Calculated properties

When the reaction O-H* + SiCl4 + NH3 → O-SiCl3* + NH3·HCl (first ligand exchange) on hydroxylated α-cristobalite SiO2(101) (single silanols, 4.9 OH/nm²) (1.63 nm² cell) is calculated with HSE06-D3(BJ)//r2SCAN+rVV10, the calculated gap of the thin slab with its surface states (before the step) is 7.75 eV, the highest occupied level of the slab (before the step, relative to vacuum) is -9.19 eV and the lowest unoccupied level of the slab (before the step, relative to vacuum) is -1.44 eV.
When the etch step (*Ge)(*Si)(*SiH)GeH + HCl(g) → (*Ge)(*SiH)GeHCl + *SiH (HCl breaking the Ge-Si back bond) on (100) surface of Si0.5Ge0.5 in the 2×1 reconstruction with one H at each end of every dimer (at the Ge that starts bonded to H at 1.54, Si at 2.40, Si at 2.46 and Ge at 2.44 Å, whose 2.40 Å bond breaks, 1.22 nm² cell) is calculated with HSE06-D3(BJ)//r2SCAN+rVV10 (remark: its k-points omit Γ, so the gap may be too wide; one random arrangement of the alloy), the calculated gap of the thin slab with its surface states (before the step) is 2.07 eV, the highest occupied level of the slab (before the step, relative to vacuum) is -5.26 eV, the lowest unoccupied level of the slab (before the step, relative to vacuum) is -3.19 eV, the calculated gap of the thin slab with its surface states (after the step, with any gaseous product gone) is 2.16 eV, the highest occupied level of the slab (after the step, with any gaseous product gone, relative to vacuum) is -5.60 eV and the lowest unoccupied level of the slab (after the step, with any gaseous product gone, relative to vacuum) is -3.44 eV.
When the reaction AlCl3(g) + H* → AlCl2* + HCl(g) (exchange with a surface group; the molecule's Cl atom bonds to the surface group's H atom, and the rest of the molecule stays on the surface) at a surface N atom on H-covered AlN(000-1) (H on three top atoms in four, 1.00 nm² cell) is calculated with HSE06-D3(BJ)//r2SCAN+rVV10 (remark: its k-points omit Γ, so the gap may be too wide), the calculated gap of the thin slab with its surface states (before the step) is 4.09 eV, the highest occupied level of the slab (before the step, relative to vacuum) is -4.76 eV, the lowest unoccupied level of the slab (before the step, relative to vacuum) is -0.67 eV, the calculated gap of the thin slab with its surface states (after the step, with any gaseous product gone) is 4.75 eV, the highest occupied level of the slab (after the step, with any gaseous product gone, relative to vacuum) is -6.31 eV and the lowest unoccupied level of the slab (after the step, with any gaseous product gone, relative to vacuum) is -1.56 eV.
When the reaction SiH2Cl2 → SiH2Cl* + Cl* (dissociative adsorption) on bare wurtzite ZnO(10-10) (1.34 nm² cell) is calculated with HSE06-D3(BJ)//r2SCAN+rVV10 (remark: the path is probably at a poor site), the calculated gap of the thin slab with its surface states (with the products adsorbed) is 2.55 eV.
When the etch step HCl(g) → Cl (on 1 Al) + H (on 1 O), with the surface's O-Al and O-Al parted (HCl splitting its H-Cl bond, starting over Al and O) on amorphous Al2O3 surface with 7.2 fluorine atoms per square nanometer (1.11 nm² cell) is calculated with HSE06-D3(BJ)//r2SCAN+rVV10 (remark: one patch of a glass that a learned potential made; the surface is metastable, as it has a lower form), the calculated gap of the thin slab with its surface states (before the step) is 5.53 eV, the highest occupied level of the slab (before the step, relative to vacuum) is -9.28 eV, the lowest unoccupied level of the slab (before the step, relative to vacuum) is -3.74 eV and the calculated gap of the thin slab with its surface states (at the transition state) is 5.57 eV.
When the etch step (*Ge)2GeBr2 + HBr(g) → (*Ge)GeBr3 + *GeH (HBr breaking the Ge-Ge back bond; once the site has reacted with 1 HBr) on (111) surface of germanium with every outermost atom terminated by a single bromine atom (1.25 nm² cell) is calculated with HSE06-D3(BJ)//r2SCAN+rVV10 (remark: includes the strain of a crowded layer; its k-points omit Γ, so the gap may be too wide), the calculated gap of the thin slab with its surface states (before the step) is 1.69 eV, the highest occupied level of the slab (before the step, relative to vacuum) is -6.08 eV and the lowest unoccupied level of the slab (before the step, relative to vacuum) is -4.39 eV.
We ran HSE06-D3(BJ)//r2SCAN+rVV10 on the etch step (*N)SiF3 + ClF3(g) → *N(ClF2) + SiF4(g) (ClF3 breaking the last Si-N back bond; once the site has reacted with 2 HF) on amorphous Si3N4 with 4.3 F and 4.3 NH per nm² (at the Si that starts bonded to F at 1.57, F at 1.58, F at 1.58 and N at 1.67 Å, whose 1.67 Å bond breaks, 1.16 nm² cell) (remark: one patch of a glass that a learned potential made; one site of one small amorphous model; the surface is metastable, as it has a lower form) and found that its calculated gap of the thin slab with its surface states (before the step) is 5.07 eV, its highest occupied level of the slab (before the step, relative to vacuum) is -6.88 eV and its lowest unoccupied level of the slab (before the step, relative to vacuum) is -1.81 eV.